{"formula": "bare amorphous InGaZnO4", "case": "surface Zn atom (bonded to 3 O, and to Cl of the adsorbate; 1.5 Å below the adsorbate-free surface's top heavy atom; one of 2 alike) beside reacted SiMe3Cl (split into C3H9Si (on O) and Cl (on Zn)), coverage 0.86 per nm²", "xc": "PBEsol ΔSCF on r2SCAN+rVV10 geometries", "remark": "its lab check passed, but had no case like this; one small patch, and a learned potential made the glass; other products may be lower", "Zn 2p3/2 binding energy shift relative to the substrate peak [eV]": 0.33}
{"formula": "substitutional N on the O site in amorphous In-Zn-O (In:Zn = 1:1)", "case": "parent site O, CN = 3: Zn (1.96 Å), In (2.02 Å), In (2.14 Å)", "xc": "r²SCAN", "remark": "a learned potential made the glass; not checked against measurements, and a related check on crystals missed; a single hole may be bound too weakly; one site in one model", "effective electron correlation energy (U) [eV]": 0.58}
{"formula": "hydroxylated MgO(111), with 13.1 bridging OH per nm²", "case": "reaction O-H* + MoO2Cl2 → O-MoO2Cl* + HCl (first ligand exchange), 0.91 nm² cell", "xc": "RPBE//r2SCAN+rVV10", "remark": "not checked against measurements", "energy of adsorption before reaction, with negative values for bound states [eV]": -0.14, "E(separated products) − E(separated reactants) [eV]": -0.42, "E(separated products, best site found) − E(separated reactants) [eV]": -0.41, "reaction energy excluding product desorption (separated reactants to adsorbed products) [eV]": -0.54, "energy cost of desorbing the gaseous product from the surface [eV]": 0.12}
{"formula": "a-Si3N4 slab terminated by NH2 (4.3 nm⁻²) and NH (4.3 nm⁻²)", "case": "(3-aminopropyl)triethoxysilane adsorbed, in-plane cell area 1.16 nm², pressure of the gas 10 Pa", "xc": "transition-state theory on ωB97M-V//r2SCAN+rVV10", "remark": "not checked against measurements; crowded by its periodic images; one patch of a glass that a learned potential made; the slab has a lower form", "log₁₀ of the equilibrium fractional surface coverage of the undissociated molecule at 250 °C, reactions excluded": -3.9}
{"formula": "isolated neutral H–Pt atom pair", "case": "state: lowest found, energy reference: free atoms", "xc": "scalar-relativistic MP2", "remark": "not checked against measurements; lacks spin-orbit coupling, which matters here", "V(r = 1 Å) [eV]": 3.735, "V(r = 1.1 Å) [eV]": 0.110, "V(r = 1.2 Å) [eV]": -1.953, "V(r = 1.3 Å) [eV]": -3.031}
{"formula": "strained Si(001)-2x1:Cl (−1.5% in-plane, negative for compression)", "case": "reaction SiCl2(g) + Cl* → SiCl3* (insertion in a surface bond) at a surface Si atom, surface cell area 2.29 nm²", "xc": "transition-state theory on HSE06-D3(BJ)//r2SCAN+rVV10", "remark": "not checked against measurements", "log10 of the reaction rate per free site in s⁻¹ from the gas at 1 Torr and 400 °C": 0.4, "log10 of the reaction rate per free site in s⁻¹ from the gas at 1 Torr and 600 °C": 0.6, "log10 of the reaction rate per free site in s⁻¹ from the gas at 1 Torr and 800 °C": 0.8, "log10 of the reaction rate per free site in s⁻¹ from the gas at 1 Torr and 1000 °C": 1.0, "log₁₀ of the first-order rate constant for reaction from the adsorbed state, in s⁻¹, at 400 °C": 8.6, "log₁₀ of the first-order rate constant for reaction from the adsorbed state, in s⁻¹, at 600 °C": 9.3}
{"formula": "the gas-phase ion-pair formation e⁻ + MoI4 → MoI3⁺ + I⁻ + e⁻", "xc": "CCSD(T)//ωB97X-D3(BJ)", "remark": "not checked against measurements", "thermodynamic threshold (T = 0 K) [eV]": 7.45}
{"formula": "clean (111) surface of rhodium", "case": "surface Rh atom (bonded to 9 Rh, and to N of the adsorbate; 0.1 Å above the adsorbate-free surface's top heavy atom; one of 2 alike) beside intact adsorbed NH2, coverage = 1.01/nm2", "xc": "r2SCAN+rVV10", "length of the shortest rhodium–rhodium bond [Å]": 2.66, "length of the longest rhodium–rhodium bond [Å]": 2.74, "Rh–N bond length to the adsorbate [Å]": 2.05}
{"formula": "wurtzite gallium nitride", "case": "Li in an interstitial position, +1 charge state, 1 × 10²⁰ defects per cm³, excluding phonon scattering by free carriers", "xc": "PBEsol (partly with r2SCAN force constants) + T-matrix and Boltzmann transport", "remark": "the same calculation in r2SCAN missed its lab check on dopants that give free carriers; the defect's scattering is probably a little low", "average phonon-defect scattering rate at 1 THz due to force-constant changes only [ns⁻¹]": 0.022, "average phonon-defect scattering rate at 1.5 THz due to force-constant changes only [ns⁻¹]": 0.12, "average phonon-defect scattering rate at 2 THz due to force-constant changes only [ns⁻¹]": 0.40, "average phonon-defect scattering rate at 3 THz due to force-constant changes only [ns⁻¹]": 2.6, "average phonon-defect scattering rate at 4 THz due to force-constant changes only [ns⁻¹]": 20, "average phonon-defect scattering rate at 6 THz due to force-constant changes only [ns⁻¹]": 52}
{"formula": "hydroxylated m-HfO2(001) (7.6 bridging OH nm⁻²)", "case": "reaction O-H* + MoO2Cl2 → O-MoO2Cl* + HCl (first ligand exchange), surface cell area 1.06 nm²", "xc": "transition-state theory on HSE06-D3(BJ)//r2SCAN+rVV10", "remark": "r2SCAN+rVV10 missed its lab check on barriers; a lower path may exist", "log₁₀ of the first-order rate constant for reaction from the adsorbed state, in s⁻¹, at 100 °C": -10.0, "log₁₀ of the first-order rate constant for reaction from the adsorbed state, in s⁻¹, at 200 °C": -4.9, "log₁₀ of the first-order rate constant for reaction from the adsorbed state, in s⁻¹, at 300 °C": -1.6, "log₁₀ of the first-order rate constant for reaction from the adsorbed state, in s⁻¹, at 400 °C": 0.7}
{"formula": "H-precovered 4H-SiC(0001) surface with bilayer steps, bare only where the reaction needs open sites", "case": "reaction NH3(g) → NH2* + H* (dissociative adsorption) at two neighbouring atoms of a step's edge (bare C and bare C), surface cell area 2.62 nm²", "xc": "ωB97M-V//r2SCAN+rVV10", "remark": "not checked against measurements", "energy of adsorption before reaction, with negative values for bound states [eV]": -1.52, "E(product) − E(separated reactants) [eV]": -3.15}
{"formula": "zinc blende GaN with Ca on 16.7% of the cation sites and Ti on 16.7% of the cation sites", "case": "stress-free, one quasi-random Ga32Ca8Ti8N48 cell", "xc": "HSE06 on r2SCAN+rVV10 geometries", "remark": "this method missed its lab check", "calculated energy band gap (counting any defect levels) [eV]": 2.76}
{"formula": "copper", "sg": "Fm-3m", "case": "step edge parallel to [001] between (110) terraces, non-reconstructed, one atomic layer in height", "xc": "GGA-PBEsol", "remark": "the same calculation in r2SCAN+rVV10 missed its lab check; not converged with the slab's thickness or the k-mesh; sensitive to numerical error, as the lowest step costs so little", "step energy ratio β/β_[1-10] (per unit length)": 26.64}
{"formula": "amorphous In-Zn oxide (In:Zn = 1:3)", "case": "In atom (neighbours O at 2.03, 2.11, 2.15, 2.20 and 2.31 Å; H at 2.35 Å; nearest metal Zn at 2.85 Å; 2.35 Å from the defect) at interstitial H (charge 0; as H on metal; nearest metals Zn at 1.8 Å, Zn at 2.0 Å, In at 2.3 Å, In at 3.0 Å and Zn at 3.1 Å)", "xc": "LAK on r2SCAN geometries", "remark": "a learned potential made the glass; the structure isn't a minimum in HSE06; this form is never the stable one in HSE06", "l = 0 component of the spin population in the atom's PAW augmentation sphere [electrons]": -0.003, "p-orbital spin population in the atom's PAW sphere [electrons]": -0.004, "spin-up minus spin-down d occupation in the atom's PAW sphere [electrons]": 0.003}
{"formula": "Heusler SnNi2Li", "xc": "r²SCAN", "remark": "not checked against measurements; the lattice has imaginary phonons at 295 K in one or more functionals", "open-sheet share of the Fermi surface area [%]": 81, "S_h,closed/S_FS (area ratio, closed hole pockets to total Fermi surface) [%]": 20}
{"formula": "gas-phase reaction [GaHCl2]2 → 2 GaHCl2", "xc": "CCSD(T)//PBE0-D3(BJ)", "remark": "not checked against measurements", "enthalpy of dissociation at 298 K [kJ mol⁻¹]": 97.5}
{"formula": "(11-21)-oriented Al3Ni2 surface", "sg": "P-3m1", "case": "outer planes as cut: Ni/Al/Al/Ni at depths of 0.0/0.4/0.9/1.3 Å, axes: 4.0 × 4.0 × 4.9 Å", "xc": "r2SCAN+rVV10//rev-vdW-DF2", "remark": "not checked against measurements", "surface formation energy (at mid-range chemical potentials) [J/m2]": 2.57}
{"formula": "intermediate in the gas-phase formation of TaHI4 and Al(CH3)2I from TaI5 and AlH(CH3)2 via ligand exchange", "case": "singlet, with both the reactant and the product bonds", "xc": "r2SCAN-D4//ωB97X-D3(BJ)", "remark": "not checked against measurements", "ΔH(298 K) relative to separated reactants [kJ mol⁻¹]": -131.3}
{"formula": "CCHOH* dissociation to CCHO* + H* at the (0001) surface of ruthenium", "xc": "optB88-vdW//rev-vdW-DF2", "remark": "not checked against measurements", "reaction energy E_rxn, non-interacting separate adsorbates [eV]": -0.14}
{"formula": "gas-phase reaction AlBrCl2 → AlBrCl + Cl", "xc": "RPBE//PBE0-D3(BJ)", "remark": "not checked against measurements", "ΔH_r(T = 298 K) [kJ mol⁻¹]": 435.8}
{"formula": "δ-Ni2Si(100) (axes b < a < c), Ni-terminated: cyclo[C(CH2CH3)(SiCl2)CHCHCHCH]* → cyclo[C(CH2CH3)(SiCl)CHCHCHCH]* + Cl*", "xc": "RPBE//rev-vdW-DF2", "remark": "not checked against measurements", "reaction energy E_rxn, non-interacting separate adsorbates [eV]": 0.00}
{"formula": "hexafluoroacetylacetone (enol) adsorbed on bare InP(110)", "case": "associative (non-dissociative) adsorption at 0.68 nm⁻²", "xc": "ωB97M-V//r2SCAN+rVV10", "remark": "the same calculation in r2SCAN+rVV10 missed its lab check", "E_slab+ads − E_slab − E_ads,free [eV]": -1.39}
{"formula": "aqueous conversion of [SrF(OH)(H2O)6] (distorted dodecahedral, singlet) to [SrF(OH)(H2O)4] (trigonal prismatic, singlet)", "case": "water gained or lost referenced to the liquid", "xc": "r2SCAN-D4/SMD//B3LYP-D4 with no outer waters", "remark": "not checked against measurements", "standard Gibbs free energy change at 25 °C [kJ mol⁻¹]": 13.8}
{"formula": "alpha-Al2O3", "sg": "R-3c", "case": "Si on Al's site next to a vacancy of Al, charge -1, spin 1/2, about C1 symmetry, nucleus: O with 3 Al at 1.77 to 1.84 Å, 2.7 Å from the atom with the most spin", "xc": "r2SCAN on HSE06 geometries", "eQV_zz/h at the ¹⁷O nucleus [MHz]": 3.81, "Voronoi atomic spin population ρ [electrons]": 0.036}